{"compound": "Nb3Au", "space_group": "P4/nmm", "system": "constrained to the Nb3Cu lattice", "method": "HSE12", "calculated electronic band gap [eV]": 0.0, "expt.": "unstrained Nb3Au (A15, Pm-3n): band gap 0 eV (a metal, no gap)"}
{"compound": "Sr4PBiO", "space_group": "I4mm", "method": "DFT-PBEsol", "remark": "doubtful", "harmonic average of the effective mass of holes over crystal directions [mₑ]": 0.276}
{"compound": "CoPt7", "space_group": "Fm-3m", "system": "(001)-plane biaxial strain: -2%", "method": "DFT (r2SCAN)", "volume per atom [Å3/atom]": 15}
{"compound": "Mg3La3Pt2Zn", "space_group": "P-62m", "method": "SCAN", "average DOS within approximately ±0.2 eV of the Fermi level [states/eV per atom]": 0.659}
{"compound": "ZrSiTe", "system": "nanosheet, uniaxial strain of +3% parallel to the shortest primitive vector", "method": "HSE03", "calculated electronic band gap [eV]": 0.0}
{"compound": "Y2TaN3O", "space_group": "Immm", "method": "hybrid DFT (HSE06)", "calculated electronic band gap [eV]": 1.2}
{"compound": "Mg3Cd3SSe5", "space_group": "P3m1", "method": "DFT (r2SCAN)", "CBM effective mass [mₑ]": 0.18}
{"compound": "PdPt3Se8", "space_group": "R-3", "system": "(0001)-plane biaxial strain: +2.4%", "method": "GFN1-xTB (tight binding)", "volume per atom [Å3/atom]": 20}
{"compound": "wolframite-type NiMoO4", "space_group": "P2/c", "system": "-3% biaxial strain in the (001) plane", "method": "SevenNet-l3i5 (machine-learned potential)", "E(ε) − E(0) [meV/atom]": 12.99, "direction-averaged in-plane stress σip (positive for tension) [GPa]": -6.492}
{"compound": "BiAsS4", "space_group": "I-4", "method": "DFT-PBEsol", "crystallographic density Dx [g/cm^3]": 4.724, "⟨dNN⟩ [angstrom]": 2.300, "lattice parameter along the a axis [angstrom]": 6.393, "c-axis length [angstrom]": 7.089, "mean distance d_avg of the 4 nearest atoms from the Bi site [angstrom]": 2.813}
{"compound": "CrMn3", "space_group": "Pm-3m", "method": "DFT (r2SCAN)", "remark": "without LO-TO splitting", "top zone-centre optical mode [cm⁻¹]": 348}
{"compound": "ZnInF6", "space_group": "R-3", "method": "DFT (r2SCAN)", "volume per atom [Å3/atom]": 13}
{"compound": "YbI2", "space_group": "Pnma", "method": "MGGAC", "CBM effective mass [mₑ]": 0.51}
{"compound": "Sn3Si2", "space_group": "R-3m", "system": "+2% biaxial strain in the (0001) plane, other dimensions held", "method": "MACE-MPA-0 (machine-learned potential)", "E(ε) − E(0) [meV/atom]": 8.327, "direction-averaged in-plane stress σip (positive for tension) [GPa]": 2.152}
{"compound": "Y2ZnHfO6", "space_group": "C2/m", "method": "DFT (r2SCAN)", "enthalpy of formation [eV/atom]": -3.4}
{"compound": "Hf6CoSe2", "space_group": "P-62m", "method": "hybrid DFT (HSE06)", "remark": "doubtful: it includes the strain energy of another functional's geometry", "enthalpy of formation [eV/atom]": -0.6}